A Cu-for-Pd substitution (Cu(Pd)) in FeSi-type PdAl (1-in-16 replacement) was studied in HSE06, where its mean density of states in a window of roughly ±0.4 eV centred on EF equals 0.183 states/eV per atom.

A Mg-for-Bi substitution (Mg(Bi)) in SrPd2Bi (R-3m, rhombohedral) (1-in-8 replacement) was studied in r2SCAN+SOC (remark: doubtful), where its mean density of states in a window of roughly ±0.4 eV centred on EF equals 0.437 states/eV per atom.

The neutral In self-interstitial (In(i)) in Ti5In3 (Cmmm, orthorhombic) (calculated in a cell of 32 atoms) was studied in HSE06, where its mean density of states in a window of roughly ±0.4 eV centred on EF equals 0.730 states/eV per atom.

NbVMnSe4 (P1, triclinic) was studied in r2SCAN (remark: doubtful: the cells may differ in a second way, such as a distortion that only some of them made, so their differences needn't come from the stated change), where its mean density of states in a window of roughly ±0.4 eV centred on EF equals 0.352 states/eV per atom.